| crystal | system | method | remark | result |
|---|---|---|---|---|
| reaction cyclo[C(CCH2)CCHCHCH]* → cyclo[CCCHCHCH]* + CH2C* on Co/Si-terminated CoSi2(110) | - | harmonic transition-state theory on RPBE//rev-vdW-DF2 | the surface itself rearranges; the barrier may be too low, as DFT didn't follow the whole path | log10 kb (s⁻¹ per site, unit coverages) at 300 °C 3.4 |
| Si2H6(ads) → SiH3SiH2(ads) + H(ads) on Si-terminated NiSi2(111), CH2CHCH2-precovered at 5.2 nm⁻² | cell cross-section 1.15 nm^2 | harmonic transition-state theory on r2SCAN+rVV10//rev-vdW-DF2 | the same calculation in rev-vdW-DF2 missed its lab check on clean surfaces' barriers; the surface itself rearranges; the layer rearranges into a higher form than its reference, and a lower one may exist; the layer has a lower arrangement that the search missed; counts from the reactant's rearranged layer; the search may have missed a lower arrangement of the layer | log10 kb (s⁻¹ per site, unit coverages) at 300 °C -1.3 |
| Al(CH3)3F* + WOF3* → Al(CH3)2F* + WO(CH3)F3* on W(110) | - | harmonic transition-state theory on rev-vdW-DF2 | this method missed its lab check on barriers; a bond is so stretched that an adsorbate may be little more than its pieces; a lower path, on which other bonds change too, may exist; further bonds break past the saddle | log10 kb (s⁻¹ per site, unit coverages) at 300 °C -2.7 |
| the reaction CH3* → CH2* + H* on Al/Co-terminated CoAl(110) precovered with 7.7 CH3 per nm² | 0.91 nm² cell | harmonic transition-state theory on optB88-vdW//rev-vdW-DF2 | the same calculation in rev-vdW-DF2 missed its lab check on clean surfaces' barriers | log10 kb (s⁻¹ per site, unit coverages) at 300 °C 9.8 |
| cleavage of NH* to H* + N* on Rh(211) predosed to a coverage of 9.4 NH/nm² | cell cross-section 1.07 nm^2 | harmonic transition-state theory on RPBE//rev-vdW-DF2 | the layer rearranges into a higher form than its reference, and a lower one may exist | log10 kb (s⁻¹ per site, unit coverages) at 300 °C 7.9 |
| reaction ScI* + H* → Sc* + HI* on Sc/Si-terminated ScSi(010) (axes c < a < b) | - | harmonic transition-state theory on RPBE//rev-vdW-DF2 | the saddle is mainly another motion than the bond's breaking | log10 kb (s⁻¹ per site, unit coverages) at 300 °C 12.4 |
| MoCl* → Mo* + Cl* on Si-terminated Mo3Si(110) with 5.9 O/nm² precoverage | cell cross-section 1.35 nm^2 | harmonic transition-state theory on RPBE//rev-vdW-DF2 | the layer rearranges into a higher form than its reference, and a lower one may exist; the barrier may be too high, as the path starts above the reactants' lowest state | log10 kb (s⁻¹ per site, unit coverages) at 300 °C 9.6 |
| reaction NiCl2* → NiCl* + Cl* on Ni-terminated δ-Ni2Si(100) (axes b < a < c) precovered with 13.4 Si per nm² | cell cross-section 1.05 nm^2 | harmonic transition-state theory on r2SCAN+rVV10//rev-vdW-DF2 | the same calculation in rev-vdW-DF2 missed its lab check on clean surfaces' barriers; the surface itself rearranges; the saddle is mainly another motion than the bond's breaking | log10 kb (s⁻¹ per site, unit coverages) at 300 °C 3.9 |
| NH3* + Cl* → NH2* + HCl* step on the (001) facet of the η2 phase of CuAl with Al/Cu termination, Miller indices referred to axes b < c < a | - | harmonic transition-state theory on r2SCAN+rVV10//rev-vdW-DF2 | the same calculation in rev-vdW-DF2 missed its lab check on barriers | log10 kb (s⁻¹ per site, unit coverages) at 300 °C 8.4 |
| reaction H2O* → OH* + H* on Si-terminated IrSi(011) (axes b < a < c) precovered with 5.1 OH per nm² | cell cross-section 1.57 nm^2 | harmonic transition-state theory on rev-vdW-DF2 | this method missed its lab check on clean surfaces' barriers; the layer rearranges into a higher form than its reference, and a lower one may exist | log10 kb (s⁻¹ per site, unit coverages) at 300 °C 5.1 |
| decomposition of surface-bound MoO2I2 to surface-bound MoO2I and iodine adatom on Mo(111) | - | harmonic transition-state theory on optB88-vdW//rev-vdW-DF2 | the same calculation in rev-vdW-DF2 missed its lab check on barriers; a pose with a barely broken bond is lower; it probably has a faster way to split | log10 kb (s⁻¹ per site, unit coverages) at 300 °C 6.1 |
| HCHO* → HCO* + H* on Ru(0001) precovered with 5.9 CH3/nm² | cell cross-section 1.02 nm^2 | harmonic transition-state theory on optB88-vdW//rev-vdW-DF2 | the same calculation in rev-vdW-DF2 missed its lab check on clean surfaces' barriers; an adsorbed state may be short-lived | log10 kb (s⁻¹ per site, unit coverages) at 300 °C 6.4 |
| Si3H8(ads) → SiH3SiHSiH3(ads) + H(ads) on Si-terminated NbSi2(10-12), CH3O-precovered at 7.8 nm⁻² | cell cross-section 1.53 nm^2 | harmonic transition-state theory on rev-vdW-DF2 | this method missed its lab check on clean surfaces' barriers; the surface itself rearranges; the layer rearranges into a higher form than its reference, and a lower one may exist; the barrier may be too low, as DFT didn't follow the whole path | log10 kb (s⁻¹ per site, unit coverages) at 300 °C 4.5 |
| elementary step N2H4* + F* → NH2NH* + HF* on Ir(100) | - | harmonic transition-state theory on r2SCAN+rVV10//rev-vdW-DF2 | the same calculation in rev-vdW-DF2 missed its lab check on barriers | log10 kb (s⁻¹ per site, unit coverages) at 300 °C 10.1 |
| elementary step Ta(CH3)2(NH2)Cl2* → Ta(CH3)2(NH)Cl2* + H* on the N-terminated (10-11) surface of ε-phase TaN | - | harmonic transition-state theory on optB88-vdW//rev-vdW-DF2 | the same calculation in rev-vdW-DF2 missed its lab check on barriers; the barrier may be far too high, as the path may not begin at the reactant's lowest pose | log10 kb (s⁻¹ per site, unit coverages) at 300 °C -5.2 |
| decomposition of Si3H8* to SiH3SiHSiH3* + H* over Co/Si-terminated CoSi(100) in the presence of coadsorbed CH2CHCH2 (3.4 nm⁻²) | cell cross-section 1.17 nm^2 | harmonic transition-state theory on optB88-vdW//rev-vdW-DF2 | the same calculation in rev-vdW-DF2 missed its lab check on clean surfaces' barriers; the layer rearranges into a higher form than its reference, and a lower one may exist | log10 kb (s⁻¹ per site, unit coverages) at 300 °C 9.8; log₁₀ of the reaction probability per gas-surface collision at 300 °C, without blocking by the layer 0.0 |
| reaction Zr(Cp)* + H* → Zr* + CpH* on Al-terminated D023-ZrAl3(110) | - | harmonic transition-state theory on r2SCAN+rVV10//rev-vdW-DF2 | the same calculation in rev-vdW-DF2 missed its lab check on barriers; only an estimate, as no saddle converged | log10 kb (s⁻¹ per site, unit coverages) at 300 °C 1.1 |
| Al(CH3)3* → Al(CH3)2* + CH3* on Cl-precovered (8.6 nm⁻²) Al/Sc-terminated Al3Sc(111) | cell cross-section 1.16 nm^2 | harmonic transition-state theory on RPBE//rev-vdW-DF2 | the layer rearranges into a higher form than its reference, and a lower one may exist | log10 kb (s⁻¹ per site, unit coverages) at 300 °C -5.0 |
| the reaction Pt(CH3)(CO)2* → Pt(CH3)(CO)* + CO* on Pt(111) | - | harmonic transition-state theory on r2SCAN+rVV10//rev-vdW-DF2 | the same calculation in rev-vdW-DF2 missed its lab check on barriers | log10 kb (s⁻¹ per site, unit coverages) at 300 °C 8.4 |
| Ni(CH3N(CH2)CH2CH2N(CH3)CH3)* → Ni* + CH3N(CH2)CH2CH2N(CH3)CH3* on the Al-terminated Ni2Al3(10-11) surface | - | harmonic transition-state theory on optB88-vdW//rev-vdW-DF2 | the same calculation in rev-vdW-DF2 missed its lab check on barriers; the surface itself rearranges; a lower minimum than the products' lies just after the saddle | log10 kb (s⁻¹ per site, unit coverages) at 300 °C 3.3 |
| the reaction Si3H8* → SiH3SiH2SiH2* + H* on Ru/Si-terminated CsCl-type RuSi(110) precovered with 3.1 PF3 per nm² | 0.97 nm² cell | harmonic transition-state theory on r2SCAN+rVV10//rev-vdW-DF2 | the same calculation in rev-vdW-DF2 missed its lab check on clean surfaces' barriers; an adsorbate has partly split | log10 kb (s⁻¹ per site, unit coverages) at 300 °C 9.6 |
| reaction N2* → 2 N* on Al/Cu-terminated θ-CuAl2(101) | - | harmonic transition-state theory on optB88-vdW//rev-vdW-DF2 | the same calculation in rev-vdW-DF2 missed its lab check on barriers; the surface itself rearranges | log10 kb (s⁻¹ per site, unit coverages) at 300 °C -12.7 |
| reaction Co(tmeda)(C2H5)Cl* → Co(tmeda)(C2H4)Cl* + H* on Co(0001) | tmeda: tetramethylethylenediamine | harmonic transition-state theory on RPBE//rev-vdW-DF2 | a bond is so stretched that an adsorbate may be little more than its pieces; the barrier may be far too high, as the path may not begin at the reactant's lowest pose; further bonds break past the saddle | log10 kb (s⁻¹ per site, unit coverages) at 300 °C -3.9 |